| Crystal | Space group | Functional | Result | measured |
|---|---|---|---|---|
| Bi2O3 | P-421c | r²SCAN+rVV10 | density 9.25 g/cm³; energy above competing phases 13 meV/atom; cohesive energy 4.06 eV/atom | density = 9.17 g/cm³ (β, metastable phase); Bi2O3 (P21/c): cohesive energy = 3.61 eV per atom (heats of formation) |
| Zr3Ni4As4 | I-42m | r²SCAN | density 7.01 g/cm³; cohesive energy 5.11 eV/atom | - |
| Li2UF8 | I4/m | r²SCAN+rVV10 | density 4.88 g/cm³; energy above competing phases 22 meV/atom; cohesive energy 4.85 eV/atom | - |
| MnMgSi2 | Pnma, #62 | r²SCAN | density 3.91 g/cm³; energy above competing phases 176 meV/atom; cohesive energy 3.63 eV/atom; states at Fermi level 0.20 per eV per atom | - |